First-principles data

When Na$_2$Cu$_2$TeO$_6$ (space group No. 12) is calculated with r2SCAN+U, the computed lowest direct bandgap is 2.34 eV and the computed E$_{gap}$ with SO coupling is 2.29 eV. When AgPb$_2$Br$_5$ (space group No. 15) is calculated with r2SCAN+rVV10, the C$_{46}$ is -0.8 GPa. We ran r2SCAN+rVV10 on Tl$_2$TiS$_3$ (space group No. 11) and found that its minimum Ti–S interatomic distance is 2.32 Å and its minimum Tl–S interatomic distance is 2.91 Å. When Ti$_2$Ni$_9$Sb (space group No. 123) is calculated with r2SCAN, the computed E$_{gap}$ with SO coupling is 0.00 eV. We ran r2SCAN+rVV10 on C14H22Cl4N4 (space group P-1) and found that its bulk/shear modulus ratio is 3.04, its longitudinal wave velocity is 4.01 km/s, its transverse sound velocity is 1.92 km/s, its average sound velocity is 2.16 km/s, its Debye characteristic temperature is 298 K and its lower limit of lattice thermal conductivity is 0.94 W/mK. When ZrIr$_2$Zn (space group No. 225) is calculated with r2SCAN, the absorption cross section per unit volume of a small sphere in water from 400 to 700 nm is 13 μm²/μm³ and the absorption cross section per unit volume of a small sphere in water from 700 to 1350 nm is 3.2 μm²/μm³. When Cu2ScO4 (space group I41/a) is calculated with r2SCAN, the bulk modulus is 187 GPa. We ran r2SCAN on Ba2Cu2Al3 (space group C2/m) and found that its imaginary part of the interband dielectric function at 3 eV is 12 and its imaginary part of the interband dielectric function at 5 eV is 5.3. We ran r2SCAN+rVV10 on Ag$_2$CdSiTeSe$_3$ (space group No. 8) and found that its electron mass parallel to the b-axis is 0.12 mₑ, its electron effective mass along a direction 5° from [100] is 0.13 mₑ and its m$_e$* (5° from c*) is 0.14 mₑ. We ran GW (G₀W₀@r2SCAN) on elpasolite Cs$_2$NaYF$_6$ (space group No. 225) and found that its computed lowest direct bandgap is 11.42 eV, its Z$_{VBM}$ is 0.80, its quasi-particle pole strength at the conduction band bottom is 0.89, its computed E$_{gap}$ with SO coupling is 11.41 eV and its computed E$_g$^dir (with SOC) is 11.41 eV. We ran r2SCAN on Hf$_6$ZnAs$_2$ (space group No. 189) and found that its per-atom electron population of the occupied As(4p) states is 3.7 and its arsenic 4p band centre (filled states only, Fermi level at zero) is -4.14 eV. When Y$_3$Al$_3$Si (space group No. 44) is calculated with r2SCAN, the average Bader charge of Y is 1.51 e, the average Bader charge of Al is -0.64 e and the average Bader charge of Si is -2.61 e.